Computed values

We ran DFT-r2SCAN on a Mg–B defect pair (Mg_Al–B_Al) in wurtzite aluminium nitride (lowest-energy configuration for each charge state) (remark: its two charges lie on unlike sites or axes; not checked against measurements) and found that its (0/1-) level relative to the valence band maximum is 0.87 eV, its d(E_T − E_V)/dp, 0/-1 level is -35 meV/GPa and its shift per unit pressure of the (0/-1) trap depth measured from the conduction band edge, E_C − E_T is 77 meV/GPa.
We ran DFT-HSE06 on a substitutional K impurity at the Zr site in ferroelectric orthorhombic zirconium(IV) oxide (remark: the host's gap may be too narrow) and found that its (0/1-) level relative to the valence band maximum is 1.08 eV, its (0/1-) level's depth below the conduction band minimum is 4.45 eV, its (1-/3-) level relative to the valence band maximum is 1.64 eV and its (1-/3-) level's depth below the conduction band minimum is 3.89 eV.
We ran r²SCAN with HSE06 band edges on B on O's site in cubic Sc2O3 [Ia-3] (remark: an unsure finite-size correction; the host's gap may be too narrow; the carriers probably lie mostly on the host's atoms) and found that its (5+/3+) level relative to the valence band maximum is 2.73 eV and its (5+/3+) level's depth below the conduction band minimum is 2.96 eV.
When an interstitial F atom in sphalerite zinc telluride is calculated with DFT-HSE06 (remark: a lower state may be missing; spin-orbit coupling matters here, and is left out; this method missed its lab check), the (1+/1-) level relative to the valence band maximum is 0.31 eV and the (1+/1-) level's depth below the conduction band minimum is 2.02 eV.
We ran G0W0 from r²SCAN + r²SCAN relaxation energies on a substitutional N impurity at the O site in HfZrO4 (hafnium zirconate) [P-1] (ordered alloy, 2i site coordinated by 1 Hf, 2 Zr and 1 O, mean distance 2.20 Å) (remark: the host's gap may be too narrow; not converged with the cell's size; not checked against measurements) and found that its (2+/0) level relative to the valence band maximum is 1.89 eV and its (0/1-) level relative to the valence band maximum is 2.08 eV.
When an interstitial Ru atom in hexagonal gallium mononitride is calculated with G0W0 from r²SCAN + r²SCAN relaxation energies (remark: a lower state may be missing; less sure for a partly filled d or f shell; a charge may not be stable; an unsure finite-size correction; the host's gap may be too narrow; not converged with the cell's size; not checked against measurements), the (3+/2+) level relative to the valence band maximum is 0.16 eV.
When freestanding 2H-WS2 (monolayer, 2% biaxial tensile strain) with one W interstitial inside the sheet is calculated with dielectric-dependent range-separated hybrid r²SCAN (remark: the same atoms are lower as another defect; such values missed their lab check), the (1+/0) level relative to the valence band maximum is 0.46 eV, the (1+/0) level's depth below the conduction band minimum is 1.96 eV and the (+1/0) transition level referenced to vacuum is -5.86 eV.
When a substitutional Ir impurity at the Zr site in ZrSiO4 (zirconium(IV) silicate) [I41/amd] is calculated with DFT-HSE06 (remark: spin-orbit coupling matters here, and is left out; less sure for a partly filled d or f shell; the host's gap may be too narrow), the (2+/1+) level relative to the valence band maximum is 0.43 eV, the (2+/1+) level's depth below the conduction band minimum is 6.02 eV, the (1+/0) level relative to the valence band maximum is 1.77 eV, the (1+/0) level's depth below the conduction band minimum is 4.68 eV, the (0/1-) level relative to the valence band maximum is 2.54 eV and the (0/1-) level's depth below the conduction band minimum is 3.90 eV.
When a substitutional Sn impurity at the Hf site in HfSiO4 (hafnium(IV) silicate) [I41/amd] is calculated with G0W0 from r²SCAN + r²SCAN relaxation energies (remark: the host's gap may be too narrow; not converged with the cell's size; not checked against measurements), the (0/2-) level relative to the valence band maximum is 5.33 eV.
We ran DFT-r2SCAN on a substitutional Mn impurity at the Si site in sinoite (disilicon dinitride oxide) (lowest-energy configuration for each charge state) (remark: not checked against measurements) and found that its (0/1-) level relative to the valence band maximum is 1.97 eV, its d(E_T − E_V)/dp, 0/-1 level is 41 meV/GPa and its shift per unit pressure of the (0/-1) trap depth measured from the conduction band edge, E_C − E_T is 25 meV/GPa.
We ran DFT-HSE06 on O interstitial in amorphous InGaZnO4 (O_a–O_b peroxo species when q = 0, r(O_a–Zn) = 1.94 Å, r(O_a–In) = 2.19 Å, r(O_b–In) = 2.16, 2.20, 2.30 Å) (remark: a learned potential made the glass; not checked against measurements, and a related check on crystals missed; one site in one model) and found that its (0/2-) level relative to the valence band maximum is 1.85 eV.
When a substitutional Se impurity at the O site in C-type yttrium sesquioxide is calculated with DFT-HSE06 (remark: the host's gap may be too narrow), the (4+/2+) level relative to the valence band maximum is 1.14 eV, the (4+/2+) level's depth below the conduction band minimum is 4.52 eV, the (2+/0) level relative to the valence band maximum is 1.93 eV and the (2+/0) level's depth below the conduction band minimum is 3.72 eV.
When a substitutional As impurity at the Al site in magnesium aluminium oxide spinel [Fd-3m] is calculated with DD-RSH-CAM (remark: the host's gap may be too wide), the (2+/0) level relative to the valence band maximum is 5.40 eV, the (2+/0) level's depth below the conduction band minimum is 3.83 eV, the (0/2-) level relative to the valence band maximum is 7.36 eV and the (0/2-) level's depth below the conduction band minimum is 1.87 eV.
We ran DFT-HSE06 on a substitutional Cu impurity at the In site in indium aluminum arsenide In3AlAs4 [P-43m] (chemically ordered alloy) (remark: not converged with the cell's size; spin-orbit coupling matters here, and is left out; less sure for a partly filled d or f shell; this method missed its lab check) and found that its (0/1-) level relative to the valence band maximum is 0.06 eV and its (0/1-) level's depth below the conduction band minimum is 0.98 eV.
We ran r²SCAN+rVV10 on C-for-Cl substitution in a freestanding monolayer of BiOCl (remark: the same atoms are lower as another defect; one charge is never the lowest in HSE06 (negative U); such values missed their lab check) and found that its (2+/1+) level relative to the valence band maximum is 2.44 eV, its (2+/1+) level's depth below the conduction band minimum is 0.75 eV, its (+2/+1) transition level referenced to vacuum is -5.27 eV, its (1+/0) level relative to the valence band maximum is 3.01 eV, its (1+/0) level's depth below the conduction band minimum is 0.18 eV and its (+1/0) transition level referenced to vacuum is -4.70 eV.
When Ag on Ga's site in alpha-Ga2O3 [R-3c] is calculated with DD-RSH-CAM (remark: less sure for a partly filled d or f shell; the host's gap may be too wide), the (2+/1+) level relative to the valence band maximum is 1.41 eV, the (2+/1+) level's depth below the conduction band minimum is 4.50 eV, the (1+/0) level relative to the valence band maximum is 1.66 eV, the (1+/0) level's depth below the conduction band minimum is 4.24 eV, the (0/1-) level relative to the valence band maximum is 3.04 eV and the (0/1-) level's depth below the conduction band minimum is 2.86 eV.
When a substitutional Ni impurity at the Be site in wurtzite beryllium monoxide [P63mc] is calculated with DD-RSH-CAM (remark: less sure for a partly filled d or f shell; the carriers may be the host's own; a charge may not be stable; the host's gap may be too wide; this method missed its lab check), the (2+/1+) level relative to the valence band maximum is 0.80 eV and the (2+/1+) level's depth below the conduction band minimum is 10.87 eV.
We ran DD-RSH-CAM on a substitutional Zr impurity at the Al site in B3 aluminium antimonide (remark: spin-orbit coupling matters here, and is left out; less sure for a partly filled d or f shell; a charge may not be stable; this method missed its lab check) and found that its (1-/2-) level relative to the valence band maximum is 1.77 eV and its (1-/2-) level's depth below the conduction band minimum is 0.02 eV.
We ran r²SCAN with HSE06 band edges + a polaron self-interaction correction on a substitutional Nb impurity at the Si site in β-carborundum (remark: less sure for a partly filled d or f shell) and found that its (1+/0) level relative to the valence band maximum is 2.05 eV and its (1+/0) level's depth below the conduction band minimum is 0.17 eV.
We ran DFT-HSE06 on F on O's site next to a vacancy of Al in theta-Al2O3 [C2/m] (in its lowest form at each charge) (remark: not checked against measurements) and found that its (0/1-) level relative to the valence band maximum is 1.19 eV, its d(E_T − E_V)/dp, 0/-1 level is -12 meV/GPa and its shift per unit pressure of the (0/-1) trap depth measured from the conduction band edge, E_C − E_T is 57 meV/GPa.
We ran DFT-r2SCAN on Au on Si's site in β-Si3N4 [P63/m] (net spin 0 μB at charge -1 and 1 μB at charge -2, in a metastable form at charge -1) (remark: this method missed its lab check) and found that its (1-/2-) level relative to the valence band maximum is 1.68 eV and its (1-/2-) level's depth below the conduction band minimum is 3.31 eV.
When In_Se in free-standing monolayer 2H-MoSe2 is calculated with DFT-HSE06 (remark: such values missed their lab check), the (1+/0) level relative to the valence band maximum is 0.52 eV, the (1+/0) level's depth below the conduction band minimum is 1.45 eV, the (+1/0) transition level referenced to vacuum is -5.20 eV, the (0/1-) level relative to the valence band maximum is 1.42 eV, the (0/1-) level's depth below the conduction band minimum is 0.56 eV and the (0/-1) transition level referenced to vacuum is -4.31 eV.
When an interstitial Cr atom in gallium aluminum nitride GaAl7N8 [Cm] (chemically ordered alloy) is calculated with DD-RSH-CAM (remark: a lower state may be missing; less sure for a partly filled d or f shell; this method missed its lab check), the (3+/2+) level relative to the valence band maximum is 2.38 eV, the (3+/2+) level's depth below the conduction band minimum is 3.61 eV, the (2+/1+) level relative to the valence band maximum is 3.82 eV, the (2+/1+) level's depth below the conduction band minimum is 2.17 eV, the (1+/0) level relative to the valence band maximum is 4.49 eV and the (1+/0) level's depth below the conduction band minimum is 1.50 eV.
When S on O's site in bixbyite In2O3 [Ia-3] is calculated with DD-RSH-CAM (remark: an unsure finite-size correction; the host's gap may be too wide), the (6+/4+) level relative to the valence band maximum is 1.85 eV and the (6+/4+) level's depth below the conduction band minimum is 1.82 eV.
When a substitutional Cu impurity at the Ba site in rhombohedral barium metatitanate is calculated with G0W0 from r²SCAN + r²SCAN relaxation energies (remark: less sure for a partly filled d or f shell; the host's gap is unsure; a doubtful quasiparticle; not converged with the cell's size; not checked against measurements), the (0/1-) level relative to the valence band maximum is 3.17 eV.
When an O–H defect pair (O_i–H_i) in alpha-quartz silicon(IV) oxide (net magnetization 1 μB (q = 0), 0 μB (q = -1), metastable geometry for q = 0) is calculated with DFT-r2SCAN (remark: this method missed its lab check), the (0/1-) level relative to the valence band maximum is 1.81 eV and the (0/1-) level's depth below the conduction band minimum is 4.80 eV.
We ran DD-PBE0 on r²SCAN geometries on Co_i in amorphous TiO2 (cell average, taking the minimum-energy configuration from each cell) (remark: not checked against measurements; a learned potential made the glass) and found that its (3+/2+) level relative to the valence band maximum is 1.61 eV.
We ran r²SCAN with HSE06 band edges on a substitutional Ir impurity at the Ti site in anatase (titanium(IV) oxide) (remark: spin-orbit coupling matters here, and is left out; less sure for a partly filled d or f shell; the host's gap is unsure) and found that its (1+/0) level relative to the valence band maximum is 2.14 eV, its (1+/0) level's depth below the conduction band minimum is 1.49 eV, its (0/1-) level relative to the valence band maximum is 2.64 eV and its (0/1-) level's depth below the conduction band minimum is 0.99 eV.
We ran DFT-HSE06 on an interstitial Cu atom in cubic diamond (carbon) (remark: a lower state may be missing; less sure for a partly filled d or f shell; the host's gap may be too narrow; this method missed its lab check) and found that its (1+/0) level relative to the valence band maximum is 3.28 eV, its (1+/0) level's depth below the conduction band minimum is 2.02 eV, its (0/2-) level relative to the valence band maximum is 4.30 eV and its (0/2-) level's depth below the conduction band minimum is 1.00 eV.
When interstitial Ru in HfO2 [Pca21] is calculated with DD-RSH-CAM (remark: a lower state may be missing; less sure for a partly filled d or f shell; this method missed its lab check), the (4+/3+) level relative to the valence band maximum is 1.44 eV, the (4+/3+) level's depth below the conduction band minimum is 5.67 eV, the (3+/2+) level relative to the valence band maximum is 2.40 eV, the (3+/2+) level's depth below the conduction band minimum is 4.70 eV, the (0/2-) level relative to the valence band maximum is 5.60 eV and the (0/2-) level's depth below the conduction band minimum is 1.50 eV.
When interstitial B in cristobalite-like GeSe2 [I-42d] is calculated with DD-RSH-CAM (remark: a lower state may be missing; the guest may have taken a host atom's site; this method missed its lab check), the (2+/1+) level relative to the valence band maximum is 0.68 eV, the (2+/1+) level's depth below the conduction band minimum is 2.20 eV, the (1+/0) level relative to the valence band maximum is 1.31 eV and the (1+/0) level's depth below the conduction band minimum is 1.57 eV.
Experiment gives Si (Fd-3m) a defect level below the conduction band of 0.24 eV (for Ir, acceptor, substitutional, DLTS). We ran DFT-r2SCAN on Ir on Si's site in diamond cubic Si [Fd-3m] (in its lowest form at each charge) (remark: the spin is unsure; one charge would lose its carrier to a band) and found that its (0/1-) level relative to the valence band maximum is 0.78 eV, its d(E_T − E_V)/dp, 0/-1 level is -7 meV/GPa and its shift per unit pressure of the (0/-1) trap depth measured from the conduction band edge, E_C − E_T is -11 meV/GPa.